With r²SCAN+rVV10, we obtain for R-3m B13C2(01-12) on Pnma CaZrO3(001) (remark: this method failed a lab check: work of separation) a work of separation of 2.33 J/m². With r2SCAN, we obtain for a Pt gate electrode on ZrO₂ (remark: a learned potential made the glass; this method failed a lab check: effective work function on HfO₂) an effective gate work function φ_m,eff of 5.09 eV. Calculations on Pt(111) on Al₂Ge₂O₇(111̄) with r²SCAN+rVV10 (remark: this method failed a lab check: work of separation) yield a work of separation of 0.879 J/m². With r²SCAN+rVV10, we obtain for YPd₃(100) on cubic TaN(100) a work of separation of 2.50 J/m², a shortest film–substrate distance of 2.41 Å and a work function difference (YPd₃ minus TaN) of 1.61 eV.